{"compound": "2H-AlP", "system": "neutral aluminum on the phosphorus site, P-rich environment, 36 atoms per supercell", "method": "SevenNet-l3i5 (machine-learned potential)", "formation enthalpy [eV]": 4.62}
{"compound": "CaMg3H8", "space_group": "#71", "method": "GGA-PBE", "calculated VBM–CBM gap [eV]": 2.12}
{"compound": "Al3InBP5", "space_group": "Cm", "method": "GGA-PBE", "V/N [Å3/atom]": 19.7}
{"compound": "NaBi", "space_group": "P4/mmm", "system": "neutral O interstitial, 32-atom cell, Bi-rich", "method": "GGA-PBEsol", "formation enthalpy [eV]": -2.09}
{"compound": "KCo2In9", "space_group": "#191", "system": "neutral indium vacancy (10-fold site), 24-atom simulation cell, with respect to the elemental phases", "method": "GGA-PBE", "formation enthalpy [eV]": 1.14}
{"compound": "β-quartz GeO2", "space_group": "#180", "method": "GGA-PBE", "remark": "doubtful: it includes the strain energy of another functional's geometry", "ΔE_f [eV/atom]": -1.46, "measured": "GeO2 (β, trigonal, P3121): formation enthalpy -555 kJ/mol"}
{"compound": "(0 0 1) Ta2NbC3 surface", "space_group": "#71", "system": "18.9 Å thick film", "method": "r²SCAN", "density of electronic states g(E) within roughly 0.2 eV on either side of the Fermi level [states/eV per atom]": 0.354}
{"compound": "HfSn2GeO8", "space_group": "#44", "system": "neutral hafnium on the tin site (site 1 of 2), 36-atom simulation cell, with respect to the elemental phases", "method": "SevenNet-l3i5 (machine-learned potential)", "formation enthalpy [eV]": -5.83}